Computed values

Within r2SCAN, Pt2Ba3 [#167] is found to have an average Bader charge of Ba of 1.11 e and an average Bader charge of Pt of -1.67 e.
Within r2SCAN, Ti2MnMg2S6 [#12] is found to have an average Bader charge of Mg of 1.71 e, an average Bader charge of Mn of 1.27 e, an average Bader charge of Ti of 1.74 e and an average Bader charge of S of -1.36 e.
Within r2SCAN, Ba7AlB6O18 [#148] is found to have an average Bader charge of Ba of 1.63 e, an average Bader charge of Al of 2.61 e, an average Bader charge of B of 2.39 e and an average Bader charge of O of -1.58 e.
Within r2SCAN, Zn2Ag3 [#12] is found to have an average Bader charge of Ag of -0.19 e and an average Bader charge of Zn of 0.28 e.
ordered Sr0.5Ca0.5B6 [#123] was studied in r2SCAN, where its average Bader charge of Sr equals 1.55 e, its average Bader charge of Ca equals 1.58 e and its average Bader charge of B equals -0.26 e.
Within r2SCAN, Mo2La2Ge2C [#12] is found to have an average Bader charge of La of 1.50 e, an average Bader charge of Mo of 0.37 e, an average Bader charge of Ge of -1.07 e and an average Bader charge of C of -1.61 e.
In3Au2Y2 [#12] was studied in r2SCAN, where its average Bader charge of Y equals 1.70 e, its average Bader charge of Au equals -1.52 e and its average Bader charge of In equals -0.12 e.
Within r²SCAN+rVV10, C14H20Cl2N4O4 [#2] is found to have an average Bader charge of C of 0.42 e, an average Bader charge of H of 0.13 e, an average Bader charge of O of -1.02 e, an average Bader charge of N of -0.96 e and an average Bader charge of Cl of -0.23 e.
Al7Cu2La3 [#166] was studied in r2SCAN, where its average Bader charge of La equals 1.18 e, its average Bader charge of Cu equals -1.58 e and its average Bader charge of Al equals -0.05 e.
KBS2O8 [#130] was studied in r2SCAN, where its average Bader charge of K equals 0.92 e, its average Bader charge of B equals 2.45 e, its average Bader charge of S equals 4.06 e and its average Bader charge of O equals -1.44 e.
Ba4PCl5 [#71] was studied in r²SCAN+rVV10, where its average Bader charge of Ba equals 1.51 e, its average Bader charge of P equals -1.89 e and its average Bader charge of Cl equals -0.83 e.
Within r2SCAN, MgRhGe4 [I4/mcm] is found to have an average Bader charge of Mg of 1.62 e, an average Bader charge of Rh of -0.91 e and an average Bader charge of Ge of -0.18 e.
Cr13V2 [#2] was studied in r2SCAN, where its average Bader charge of V equals 0.46 e and its average Bader charge of Cr equals -0.07 e.
Within r2SCAN, Sn3CuLa2 [#8] is found to have an average Bader charge of La of 1.32 e, an average Bader charge of Cu of -0.44 e and an average Bader charge of Sn of -0.73 e.
Sm3AgSiS7 [P63] was studied in r2SCAN, where its average Bader charge of Ag equals 0.23 e, its average Bader charge of Sm equals 1.98 e, its average Bader charge of Si equals 2.71 e and its average Bader charge of S equals -1.27 e.
MgRh6GeAs3 [P-6m2] was studied in r2SCAN, where its average Bader charge of Mg equals 1.65 e, its average Bader charge of Rh equals -0.29 e, its average Bader charge of Ge equals 0.42 e and its average Bader charge of As equals -0.10 e.
V2O3F2 [#2] was studied in r²SCAN+U, where its average Bader charge of V equals 2.25 e, its average Bader charge of O equals -1.02 e and its average Bader charge of F equals -0.71 e.
Within r²SCAN+rVV10, RbBiGe2Cl8 [P-1] is found to have an average Bader charge of Rb of 0.88 e, an average Bader charge of Bi of 1.77 e, an average Bader charge of Ge of 1.19 e and an average Bader charge of Cl of -0.63 e.
orthorhombic ZnSb [Pbca] was studied in r2SCAN, where its average Bader charge of Zn equals 0.33 e and its average Bader charge of Sb equals -0.33 e.
GaRh2Y2 [#71] was studied in r2SCAN, where its average Bader charge of Y equals 1.64 e, its average Bader charge of Rh equals -1.55 e and its average Bader charge of Ga equals -0.17 e.
Within r2SCAN, Ga12MgY4 [#229] is found to have an average Bader charge of Y of 1.58 e, an average Bader charge of Mg of 1.54 e and an average Bader charge of Ga of -0.66 e.
Ce2CaK3O6 [#12] was studied in r²SCAN+U, where its average Bader charge of K equals 0.81 e, its average Bader charge of Ca equals 1.56 e, its average Bader charge of Ce equals 2.19 e and its average Bader charge of O equals -1.39 e.
Within r²SCAN+rVV10, TiU2Cs2S6 [#12] is found to have an average Bader charge of Cs of 0.81 e, an average Bader charge of U of 2.02 e, an average Bader charge of Ti of 1.69 e and an average Bader charge of S of -1.22 e.
Within r2SCAN, PaLi5Se5 [#12] is found to have an average Bader charge of Li of 0.90 e, an average Bader charge of Pa of 2.19 e and an average Bader charge of Se of -1.34 e.